Computed values

LaCu2InO4 in P-3m1; GGA-PBEsol; elastic Debye temperature: 267.7 K